Simulation summary

scalar-relativistic MP2 predicts that an isolated pair of neutral Pd and Cd atoms (lowest electronic state found, relative to the separate atoms) (remark: not checked against measurements) has an interatomic potential at 1.5 Å of 27.87 eV, an interatomic potential at 1.6 Å of 17.31 eV, an interatomic potential at 1.8 Å of 5.924 eV, an interatomic potential at 2 Å of 1.256 eV, an interatomic potential at 2.2 Å of -0.488 eV and an interatomic potential at 2.4 Å of -0.986 eV.

DD-PBE0 on HSE06 geometries predicts that Fe on Ga's site next to interstitial H in wurtzite GaN in P63mc (charge +1, spin 5/2, about C3v symmetry, nucleus: Ga with 4 N at 1.94 to 1.95 Å, 3.32 Å from the atom with the most spin, mean of 6 alike) (remark: the isotropic part lacks core polarization) has an isotropic hf interaction constant a of ⁶⁹Ga of 9.15 MHz and a dipolar hyperfine coupling T(⁶⁹Ga) (A∥ = A_iso + 2T) of 1.37 MHz.

r2SCAN gives a Zn atom (bonded to 3 O; to 4 O without the defect; 1.83 Å from the defect) at an O vacancy (charge 0; the missing O was bonded to 1 In, 1 Ga and 2 Zn; nearest metals Ga at 1.7 Å, Zn at 1.8 Å, Zn at 1.9 Å, In at 2.6 Å and Ga at 3.3 Å) in amorphous In-Ga-Zn oxide (In:Ga:Zn = 3:1:2) (remark: such values missed their lab check; a learned potential made the glass) a ⁶⁷Zn C_Q of -18.0 MHz and a quadrupolar asymmetry parameter η_Q of 0.32.

PBEsol predicts that Au self-diffusion along the Σ7 (321)[-111] symmetric tilt grain boundary in fcc Au (remark: the same calculation in r2SCAN missed its lab check) has an E_vf of Au of 0.37 eV and a self-interstitial formation energy E_f^SIA of Au of 0.79 eV.

HSE06 gives a magnesium dopant on a silicon site next to a carbon dopant on an oxygen site (MgSi–CO) in α-quartz silicon dioxide (charge -1, spin 1/2, about C1 symmetry, nucleus: O with 1 C at 1.40 Å and 1 Si at 1.60 Å, 1.4 Å from the atom with the most spin) a net p-electron spin within the atom's projector augmented-wave sphere of 0.066 electrons.

PBE0-D3(BJ) gives gaseous Si(allyl)(NMe2)3 a dipole moment of 0.83 D, an energy of the highest occupied molecular orbital of -6.00 eV, a calculated frontier orbital energy gap of 5.75 eV, a ZPVE of 839.8 kJ mol⁻¹, an absolute entropy at 298 K (standard state) of 571 J/(mol K) and a wavenumber of the strongest IR-active mode in the harmonic approximation of 1022 1/cm.

PBEsol on HSE06 geometries gives Mn on Zn's site in wurtzite ZnO in P63mc (charge +2, spin 3/2, about Cs symmetry) a summed spin population Σρ(Mn) of 2.62 electrons, a summed spin population Σρ(O) of 0.30 electrons and a summed spin population Σρ(Zn) of 0.07 electrons.

TASK predicts that near-interfacial O_i defect in an a-Al2O3/a-InGaZnO4 stack (5.3 Å into the amorphous InGaZnO4 from interface 2, bonded to 1 Ga + 1 O + 1 Zn at charge +2, bonded to 1 Ga + 2 In at charge -2) (remark: one site in one model; the same calculation in HSE06 missed its lab check) has a Hubbard U of the defect level, U_eff, with q = 0 as the middle charge state of 0.52 eV.

RPBE//rev-vdW-DF2 predicts that the reaction Co(acac)2(g) + SiCl4(g) + 3 H2(g) → CoSi(s) + 2 CH2CCHCCH(g) + 4 HCl(g) + 4 H2O(g) (acac: acetylacetonate) (remark: this method missed its lab check, putting depositions too far uphill) has an electronic energy of reaction of 7.88 eV, a Gibbs free energy of reaction at 200 °C and 1 bar partial pressure of each gas of 3.35 eV, a Gibbs free energy of reaction at 300 °C and 1 bar partial pressure of each gas of 2.45 eV and a Gibbs free energy of reaction at 400 °C and 1 bar partial pressure of each gas of 1.56 eV.

ωB97M-V/SMD//B3LYP-D4 gives the transition state in the aqueous cleavage of the Si-O bond of Si(CH3)3-OSi(OH)3 (a cluster model of a silylated oxide or low-k film) by water (helped by F⁻) (3 further explicit waters, etchant at 1 mol/L, direct path with no adduct; at this point: Si-O forms, Si-O breaks and H transfer) a Si–O(leaving group) Wiberg bond index of 0.21, an intrinsic atomic orbital partial charge on the central silicon atom of 1.53 e, an IAO partial charge of the leaving oxygen atom of -1.03 e and a Wiberg bond order of the Si–O bond being formed of 0.52.

r2SCAN+rVV10 predicts that the reaction HfCp2Me2 → Hf(C5H5)2Me* + Me* (HfCp2Me2 = bis(cyclopentadienyl)dimethylhafnium) on W native oxide, modeled as a-WO3 with 4.1 OH/nm² (1.46 nm² cell) (remark: not checked against measurements; one patch of a glass that a learned potential made) has a reaction energy to the adsorbed products, relative to the separated reactants of -1.65 eV.

HSE06 predicts that the tetragonal polymorph of Hf0.5Zr0.5O2 (P42/nmc) with cerium replacing 18.8% of the host cations (stress-free, one quasi-random Hf13Zr13Ce6O64 cell) (remark: not checked against measurements; the tetragonal cell is distorted, and is tetragonal only on average) has a minimum pseudocubic lattice parameter of 5.152 angstrom, an intermediate pseudocubic lattice parameter of 5.152 angstrom and a longest pseudocubic axis of 5.239 angstrom.